DFT results

Crystal  Space group  System  Functional  Remark  Result
AuGeSb  P2₁3, #198  -  r2SCAN  -  min. optical phonon freq. at Γ (imag. as negative) 60.31 cm⁻¹
Al₃InB₂As₆  P3m1, #156  -  r2SCAN  -  min. optical phonon freq. at Γ (imag. as negative) 39.86 cm⁻¹
copper selenophosphate (Cu₃PSe₄)  P4̄3m, #215  -  LDA  -  min. optical phonon freq. at Γ (imag. as negative) 61.62 cm⁻¹
GaIn₂BP₄  Pmm2, #25  -  PBEsol  -  min. optical phonon freq. at Γ (imag. as negative) 64.22 cm⁻¹; mean phonon thermal conductivity κph at a temperature of 300 K 17.65 W/m·K; mean κ_lat of the monoisotopic crystal at T = 300 K 17.86 W/m·K
Ti₂PbO₅  C2, #5  -  PBEsol  -  min. optical phonon freq. at Γ (imag. as negative) -41.89 cm⁻¹; average ε∞ 6.615; direction-averaged n(0) 2.572
Cs2HgS2  I4/mmm  -  BEEF-vdW  -  min. optical phonon freq. at Γ (imag. as negative) 20.17 cm⁻¹
IrSiGe  Pmn21  -  PET-OMat-S (machine-learned potential)  -  min. optical phonon freq. at Γ (imag. as negative) 62.37 cm⁻¹
Ga₂Ir₂La  I4/mmm, #139  -  r2SCAN  -  min. optical phonon freq. at Γ (imag. as negative) 92.68 cm⁻¹
In₂YLa₅N₂  I4/mmm, #139  -  HSE06  -  min. optical phonon freq. at Γ (imag. as negative) 43.59 cm⁻¹
carbon diselenide (CSe₂)  Cmce, #64  at 6 GPa  rVV10  doubtful: two programs disagree under rVV10  min. optical phonon freq. at Γ (imag. as negative) 60.84 cm⁻¹
D022 tantalum trialuminide  -  -  EAM (force field)  -  min. optical phonon freq. at Γ (imag. as negative) 111.5 cm⁻¹
AlZnTi₂  I4/mmm, #139  -  HSE12  -  min. optical phonon freq. at Γ (imag. as negative) 195.6 cm⁻¹